formula	symmetry	lab value	functional	result
ordered Mg<sub>0.5</sub>Zn<sub>0.5</sub>Rh<sub>2</sub>Te	No. 99	-	r²SCAN	density 7.88 g/cm³; energy above competing phases 85 meV/atom; cohesive energy 4.07 eV/atom; states at Fermi level 0.33 per eV per atom
RhPt<sub>2</sub>Cu	No. 123	-	r²SCAN	density 16.40 g/cm³; energy above competing phases 22 meV/atom; cohesive energy 5.27 eV/atom; states at Fermi level 0.68 per eV per atom
Cd15Zn16AlPTe31	Cm	-	r²SCAN	density 5.59 g/cm³; energy above competing phases 29 meV/atom; cohesive energy 2.37 eV/atom
Cu3PSeS3	Pmn21	-	r2SCAN+rVV10	density 4.67 g/cm³; energy above competing phases 13 meV/atom; cohesive energy 3.80 eV/atom
HgIn<sub>2</sub>GeN<sub>4</sub>	No. 121	-	r2SCAN+rVV10	density 8.06 g/cm³; energy above competing phases 166 meV/atom; cohesive energy 3.64 eV/atom
ThPd<sub>3</sub>	No. 221	-	r²SCAN	density 12.38 g/cm³; energy above competing phases 42 meV/atom; cohesive energy 5.47 eV/atom; states at Fermi level 0.38 per eV per atom
ZrSi	No. 65	ZrSi (phase not stated): density = 5.56 g/cm³ (X-ray)	r²SCAN	density 5.51 g/cm³; energy above competing phases 52 meV/atom; cohesive energy 6.11 eV/atom; states at Fermi level 0.27 per eV per atom
La<sub>8</sub>Ti<sub>7</sub>IrNb<sub>8</sub>O<sub>47</sub>F	No. 1	-	r2SCANh	density 5.78 g/cm³
LiPtIn2	Fm-3m	-	r2SCAN+rVV10	density 10.38 g/cm³; energy above competing phases 13 meV/atom; cohesive energy 3.85 eV/atom; states at Fermi level 0.22 per eV per atom
Ba<sub>8</sub>Ti<sub>6</sub>O<sub>19</sub>(O<sub>2</sub>)	No. 129	-	r2SCAN+U+rVV10	density 5.95 g/cm³; energy above competing phases 14 meV/atom
ZnAl<sub>2</sub>GeN<sub>4</sub>	No. 121	-	r²SCAN	density 4.74 g/cm³; energy above competing phases 9 meV/atom; cohesive energy 4.94 eV/atom
Ga<sub>2</sub>Mo<sub>3</sub>O<sub>12</sub>	No. 148	-	r²SCAN	density 3.68 g/cm³; energy above competing phases -3 meV/atom; cohesive energy 5.38 eV/atom
ordered Sr<sub>0.5</sub>Ca<sub>0.5</sub>O<sub>2</sub>	No. 148	-	r²SCAN	density 3.66 g/cm³; energy above competing phases 102 meV/atom; cohesive energy 4.55 eV/atom
CoPd	No. 63	-	r²SCAN	density 10.46 g/cm³; energy above competing phases 50 meV/atom; cohesive energy 4.38 eV/atom; states at Fermi level 0.59 per eV per atom
HfW<sub>4</sub>Te<sub>8</sub>	No. 216	-	r2SCAN+rVV10	density 9.43 g/cm³; energy above competing phases 277 meV/atom; cohesive energy 4.67 eV/atom
CoTiSbO<sub>6</sub>	No. 35	-	r2SCAN+U	density 5.83 g/cm³
Ac2FeGaO6	R32	-	r²SCAN	density 8.98 g/cm³; energy above competing phases 6 meV/atom; cohesive energy 6.03 eV/atom
Rb<sub>3</sub>La<sub>3</sub>Ta<sub>4</sub>NbReO<sub>21</sub>	No. 1	-	r2SCANh	density 6.66 g/cm³
BiO<sub>2</sub>	No. 15	-	r²SCAN	density 9.33 g/cm³; energy above competing phases -1 meV/atom; cohesive energy 3.75 eV/atom
In<sub>3</sub>Se<sub>4</sub>S	No. 156	-	r2SCAN+rVV10	density 5.56 g/cm³; energy above competing phases 103 meV/atom; cohesive energy 3.28 eV/atom; states at Fermi level 0.44 per eV per atom
Mo<sub>6</sub>Os<sub>7</sub>Ir<sub>2</sub>N<sub>3</sub>	No. 189	-	r²SCAN	density 16.64 g/cm³; energy above competing phases 49 meV/atom; cohesive energy 6.87 eV/atom; states at Fermi level 0.53 per eV per atom
Ga<sub>2</sub>S<sub>3</sub>	No. 44	Ga2S3 (Cc): cohesive energy = 3.92 eV per atom (heats of formation); Ga2S3 (β): density = 3.63 g/cm³ (300 K)	r2SCAN+rVV10	density 2.60 g/cm³; energy above competing phases 34 meV/atom; cohesive energy 3.84 eV/atom
1T-TaSe<sub>2</sub>	No. 164	density = 8.569 g/cm³ (1T)	r2SCAN+D4	density 8.35 g/cm³; states at Fermi level 0.54 per eV per atom
Ni3In2Sb	P6/mmm	-	r²SCAN	density 8.52 g/cm³; cohesive energy 3.72 eV/atom; states at Fermi level 0.453 per eV per atom